DFT results

Si₃Ge₃N₈ (Cc)
functional: PET-OMAD-S (machine-learned potential)
formation energy: -0.73 eV atom⁻¹

Hf₂AsTe₂ (C2/m)
functional: HISS
density of states within about 0.4 eV of the Fermi energy: 0.240 states/eV per atom

LaAlSe₂ (P2₁/m)
functional: PBEsol
minimum optical phonon frequency ω_min at the Γ point (imaginary modes negative): 69.84 cm⁻¹

SiO₂ (C2)
functional: r2SCAN+D3(BJ)-ATM
average ε_∞: 2.132
directionally averaged long-wavelength refractive index: 1.460
experiment: SiO2 (amorphous): electronic permittivity 2.13 (293 K, square of refractive index); SiO2 (quartz): refractive index 1.544 (at 589 nm, single tabulated index)